DFT results

According to r2SCAN meta-GGA, SrAu2(SO4)4 (C2/c) has a bulk modulus of 24 GPa.
At the r2SCAN meta-GGA level, Pd2NbGa (No. 123) shows a bulk modulus of 189 GPa.